Calculated properties

Formula  System  Method  Force pulling the GeCl back (at 16.24 fs) [eV/Å]  Force pulling the GeCl back (at 33.82 fs) [eV/Å]  Force pulling the GeCl back (at 57.56 fs) [eV/Å]  Force pulling the GeCl back (at 82.61 fs) [eV/Å]  Force pulling the GeCl back (at 109.41 fs) [eV/Å]  Force pulling the GeCl back (at 145.13 fs) [eV/Å]
clean Ge(100)-p(2×2) buckled-dimer surface after addition of 3.1 Cl atoms per nm²  recoil ejection of GeCl from the surface, one run with GeCl recoiling as a unit at an initial 6.1 eV along the outward normal, bound to the surface by 3 Ge–Ge bonds, its Ge starting 2.03 Å below the uppermost atom, 1.28 nm² supercell at 0 K  r2SCAN molecular dynamics  2.65  3.37  1.52  1.04  0.91  0.80